DFT results

Y2In2GaN5 (space group No. 166); CHGNet 0.3.0 (machine-learned potential); average volume per atom 13.1 Å³/atom
Fr5HBr4 (space group No. 87); DFT-r2SCAN (remark: without LO-TO splitting); highest-frequency Γ mode without LO–TO splitting 412 cm^-1
VMo4 (space group R-3m); DFT-r2SCAN; electrical resistivity at 300 K 5.5 uOhm cm
tetragonal PbTiO3, +2% biaxial strain in the (110) plane; TPSSh; calculated electronic band gap 2.63 eV